Simulation summary

Task: estimate the HSE06+D3(BJ) result for NbRe3S4Se4 in P-6m2 (remark: doubtful: it includes the strain energy of another functional's geometry).
Answer: ΔH_f -0.5 eV atom⁻¹

Q: What does r2SCAN-L give for HfRuGe in Ima2 (remark: doubtful: it includes the strain energy of another functional's geometry)?
A: The ΔH_f is -0.7 eV atom⁻¹.

Task: estimate the PBEsol result for Cu2NiSiSe4 in Pmn21.
Answer: ΔH_f -0.2 eV atom⁻¹

Q: What does HSE06 give for NiMo in Pm-3m (remark: doubtful: it includes the strain energy of another functional's geometry)?
A: The ΔH_f is 0.4 eV atom⁻¹.

Task: estimate the r2SCAN+D3(BJ) result for Bi3SbSTe5 in R3m.
Answer: ΔH_f -0.2 eV atom⁻¹

Task: estimate the PBEsol result for Na2AgAuTe2 in Ama2.
Answer: ΔH_f -0.5 eV atom⁻¹

Task: estimate the r2SCAN result for NbRhAl5 in P4/mmm.
Answer: ΔH_f -0.6 eV atom⁻¹

Task: estimate the PBEsol result for FeCoB2 in Amm2.
Answer: ΔH_f -0.4 eV atom⁻¹

Task: estimate the HSE06 result for MgCoPt2B in P4/mmm.
Answer: ΔH_f -0.4 eV atom⁻¹

Task: estimate the PET-OMat-S (machine-learned potential) result for Pd2CuIn2 in I4/mmm.
Answer: ΔH_f -0.3 eV atom⁻¹

Task: estimate the HSE06 result for Fe2Co3PdNi2 in Cmmm (remark: doubtful: it includes the strain energy of another functional's geometry).
Answer: ΔH_f -0.2 eV atom⁻¹

Task: estimate the r2SCAN result for Ir3AgCu4 in Pmm2 (remark: doubtful: it includes the strain energy of another functional's geometry).
Answer: ΔH_f 0.2 eV atom⁻¹

Q: What does r2SCAN give for Ag2InSbSe4 in Cmme?
A: The ΔH_f is -0.3 eV atom⁻¹.

Task: estimate the SevenNet-0 (machine-learned potential) result for AuAgF6 in P312.
Answer: ΔH_f -1.0 eV atom⁻¹

Task: estimate the LDA result for ordered NaSbTe0.5Se1.5 in P1 (remark: doubtful: it includes the strain energy of another functional's geometry).
Answer: ΔH_f -0.6 eV atom⁻¹

Q: What does PET-OMat-S (machine-learned potential) give for Cu2InBi in Pmm2?
A: The ΔH_f is 0.2 eV atom⁻¹.

Q: What does PBEsol give for CoNi5 in P4/mmm?
A: The ΔH_f is 0.0 eV atom⁻¹.

Task: estimate the rVV10 result for BiPTe3 in R3m.
Answer: ΔH_f 0.0 eV atom⁻¹

Task: estimate the PET-OMat-S (machine-learned potential) result for Co8NiPt in P3m1.
Answer: ΔH_f 0.0 eV atom⁻¹

Task: estimate the RPA@r2SCAN result for LiIr2AgO6 in R3 (remark: doubtful: it includes the strain energy of another functional's geometry).
Answer: ΔH_f -0.7 eV atom⁻¹

Task: estimate the r2SCAN result for AlPb2NbO6 in Amm2.
Answer: ΔH_f -2.4 eV atom⁻¹

Q: What does PBEsol give for NbNi3Si2 in C2/m?
A: The ΔH_f is -0.6 eV atom⁻¹.

Task: estimate the PBEsol result for Ba2Al2O5 in Immm.
Answer: ΔH_f -2.7 eV atom⁻¹

Q: What does PBEsol give for TaNi7 in Fm-3m?
A: The ΔH_f is -0.1 eV atom⁻¹.

Task: estimate the HSE06 result for Nb7Cr in I4/mmm.
Answer: ΔH_f 0.2 eV atom⁻¹

Task: estimate the SCAN+rVV10 result for La3Al15Ge5O37 in Cc (remark: doubtful: it includes the strain energy of another functional's geometry).
Answer: ΔH_f -3.0 eV atom⁻¹

Task: estimate the HSE06 result for Zr6CuP2 in P-62m.
Answer: ΔH_f -0.8 eV atom⁻¹

Task: estimate the PBEsol result for BaFe4O7 in P63/m (remark: not the ground state; doubtful).
Answer: ΔH_f -1.6 eV atom⁻¹

Q: What does optB88-vdW give for TaSn4S6Se4 in P3m1?
A: The ΔH_f is -0.5 eV atom⁻¹.

Q: What does SevenNet-0 (machine-learned potential) give for MnPdSeS3 in Cm (remark: doubtful: it includes the strain energy of another functional's geometry)?
A: The ΔH_f is -0.3 eV atom⁻¹.

Q: What does PBE+U give for h-erbium manganite?
A: The ΔH_f is -3.1 eV atom⁻¹.

Task: estimate the MACE-MPA-0 (machine-learned potential) result for Hf3InO in Cmcm.
Answer: ΔH_f -1.1 eV atom⁻¹